DFT results

[r2SCAN] La2Ni2Cd in Cmmm, No. 65, (010) face: adsorption energy of F by r2SCAN = -2.607 eV
[r2SCAN] Zr2VRe3 in P63/mmc, No. 194, (10-10) face, slab: large: adsorption energy of F by r2SCAN = -2.52 eV
[r2SCAN] TiGa2 in I41/amd, No. 141, (116) face: adsorption energy of F by r2SCAN = -1.711 eV
[r2SCAN] HfCoAs in Pnma, No. 62, (210) face: adsorption energy of F by r2SCAN = -1.925 eV
[r2SCAN] TiNbC2 in I41/amd, No. 141, slab: large: adsorption energy of F by r2SCAN = -0.865 eV
[r2SCAN] Hf2TaRu5B2 in P4/mbm, No. 127, (001) face, slab: large: adsorption energy of F by r2SCAN = -3.09 eV
[r2SCAN] perovskite Ti3AlC, (100) face: adsorption energy of F by r2SCAN = -2.466 eV
[r2SCAN] Ti8MnCu3 in P4/mmm, No. 123, (001) face: adsorption energy of F by r2SCAN = -2.311 eV
[r2SCAN] Fe3Al2Si3 in P-1, (10-1) surface, slab: large: adsorption energy of F by r2SCAN = -1.864 eV
[r2SCAN] MgTi3N4 in Cmmm, No. 65: adsorption energy of F by r2SCAN = -1.591 eV
[r2SCAN] HfTiSb in I4/mmm, No. 139, (001) face, slab: large: adsorption energy of F by r2SCAN = -2.325 eV
[r2SCAN] ZrNi2Al5 in I4/mmm, (114) surface: adsorption energy of F by r2SCAN = -1.723 eV
[r2SCAN] Zr3Se in P42/n, No. 86, (110) face: adsorption energy of F by r2SCAN = -2.862 eV
[r2SCAN] full-Heusler Co2FeSn, (110) face: adsorption energy of F by r2SCAN = -0.905 eV
[r2SCAN] TaCuAl in Amm2, No. 38: adsorption energy of F by r2SCAN = -2.19 eV
[r2SCAN] Nb3Ge2 in P4/mbm, No. 127, (211) face: adsorption energy of F by r2SCAN = -2.218 eV
[r2SCAN] Cu3Sn in P63/mmc, (10-10) surface: adsorption energy of F by r2SCAN = -0.307 eV
[r2SCAN] Hf3Zr2Ga3 in P63/mcm, (10-12) surface: adsorption energy of F by r2SCAN = -2.796 eV
[r2SCAN] Ti3SiO in Cmcm, No. 63, (010) face, slab: large: adsorption energy of F by r2SCAN = -2.737 eV
[r2SCAN] Zr4C3 in C2/m, (100) surface: adsorption energy of F by r2SCAN = -3.17 eV
[r2SCAN] Ta3C2 in P-3m1, No. 164, (0001) face, slab: large: adsorption energy of F by r2SCAN = -2.021 eV
[r2SCAN] Ti4NbIn3 in I4/mmm, No. 139: adsorption energy of F by r2SCAN = -2.821 eV
[r2SCAN] SmFe6Ga6 in Immm, No. 71, (010) face: adsorption energy of F by r2SCAN = -1.694 eV
[r2SCAN] YZr2N3 in P-3m1, No. 164, (01-12) face, slab: large: adsorption energy of F by r2SCAN = -2.649 eV
[r2SCAN] Ta2CoSi2 in C2/m, (31-1) surface: adsorption energy of F by r2SCAN = -1.937 eV
[r2SCAN] CeNi4In in F-43m, No. 216, (100) face: adsorption energy of F by r2SCAN = -1.761 eV
[r2SCAN] Nb2SnB in P63/mmc, (0001) surface: adsorption energy of F by r2SCAN = -2.542 eV
[r2SCAN] ZrFeAl in Amm2, No. 38, (100) face: adsorption energy of F by r2SCAN = -1.994 eV
[r2SCAN] Ta3AlC2 MAX phase, (10-10) face: adsorption energy of F by r2SCAN = -1.969 eV
[r2SCAN] Co4GaGe3 in R3, No. 146, (11-20) face: adsorption energy of F by r2SCAN = -0.513 eV
[r2SCAN] Hf2Ti3C4 in C2/m, (001) surface: adsorption energy of F by r2SCAN = -3.481 eV
[r2SCAN] Nb3Ru5B2 in P4/mbm, (100) surface: adsorption energy of F by r2SCAN = -2.198 eV